DFT results

β-Si₃N₄(101̄0) (NH₂: 4.5 nm⁻², NH: 4.5 nm⁻²), etch step (*N)3Si(NH2) + HF(g) + NH3(g) → (*N)3SiF + NH3(g) + NH3(g) (HF replacing NH2, with NH3 as the proton's relay), 1.32 nm² cell / transition-state theory on HSE06-D3(BJ)//r²SCAN+rVV10 with a CCSD(T) cluster correction (remark: r2SCAN+rVV10 missed its lab check on barriers) / log10 of the rate constant of crossing the barrier in s⁻¹ (from an intermediate, 25 °C): 0.6 / log10 of the rate constant of crossing the barrier in s⁻¹ (from an intermediate, 250 °C): 6.5 / log10 of the rate constant of crossing the barrier in s⁻¹ (from an intermediate, 600 °C): 9.7
W5Si3 [I4/mcm] / r²SCAN+SOC + Boltzmann transport (remark: the same calculation in r2SCAN missed its lab check; the mean free path is too short for Boltzmann transport to be reliable) / phonon-limited resistivity at 295 K (along a): 55.7 μΩ cm / phonon-limited resistivity at 295 K (along c): 76.4 μΩ cm / phonon-limited resistivity at 295 K (averaged over directions): 61.2 μΩ cm
gas-phase reaction [CaEt2]2 → 2 CaEt2 / ωB97M(2)//PBE0-D3(BJ) (remark: not checked against measurements) / dissociation enthalpy at 298 K: 250.4 kJ/mol
one additional H atom incorporated in an amorphous TaN matrix, in one cell, at the most stable site, with nearby atoms Ta 1.88, Ta 2.06, Ta 2.22 Å away, without zero-point energy / r²SCAN (remark: not checked against measurements; a learned potential made the glass) / solution energy at the most stable site (per atom, from H2 gas): -0.55 eV